DFT results

| Crystal | Space group | System | Method | Surface energy σ [J/m2] |
|---|---|---|---|---|
| D023 ZrAl3 | I4/mmm | (100) surface, 10.0 Å film | PBEsol | 1.9 |